Calculated properties

Calculations on tetragonal Au1 Fe2 Rh1 (I4/mmm) with PET-OMat-S (machine-learned potential) yield an average volume per atom of 14.1 Å³/atom.
With PBEsol, we obtain for hexagonal Ba1 Bi1 Li1 (P63/mmc) an average volume per atom of 32.2 Å³/atom.
With r2SCAN, we obtain for monoclinic Cu6 Ni5 (C2/m) an average volume per atom of 10.9 Å³/atom.
With PBEsol, we obtain for tetragonal Al2 S2 Se1 (I41md) an average volume per atom of 24.0 Å³/atom.
Calculations on tetragonal Ge1 S1 Y1 (P4/nmm) with PET-OMAD-S (machine-learned potential) yield an average volume per atom of 20.2 Å³/atom.
With PBEsol, we obtain for TiIrZn2 (P21/m) an average volume per atom of 14.1 Å³/atom.
Calculations on MgHf2Pt4Zn (R-3m) with PBEsol yield an average volume per atom of 16.4 Å³/atom.
Calculations on monoclinic Cu1 S1 Te1 Y1 (P21/c) with r2SCAN yield an average volume per atom of 21.7 Å³/atom.
With SevenNet-0 (machine-learned potential), we obtain for orthorhombic Ba2 Ca1 Zn11 (Immm) an average volume per atom of 22.2 Å³/atom.
Calculations on orthorhombic Hf1 Pt2 Si2 Ta1 (Pmn21) with HSE06 yield an average volume per atom of 15.4 Å³/atom.
Calculations on monoclinic ordered HfS1.4Se0.6 (Cm) with rVV10 yield an average volume per atom of 23.7 Å³/atom.
Calculations on monoclinic Al1 Ca1 Ga1 Mg5 (C2/c) with HSE03 yield an average volume per atom of 23.8 Å³/atom.
With r2SCAN, we obtain for cubic Co1 Pd3 V12 (Fm-3) an average volume per atom of 13.4 Å³/atom.
With MACE-MPA-0 (machine-learned potential), we obtain for La4Bi2AsTe (P2/m) an average volume per atom of 34.4 Å³/atom.
With PET-OMAD-S (machine-learned potential), we obtain for trigonal C2 Ga2 Nb1 Zr3 (P3m1) an average volume per atom of 15.9 Å³/atom.
With PBEsol+D3(BJ), we obtain for MgCu2SiS2Se2 (Fmm2) an average volume per atom of 19.3 Å³/atom.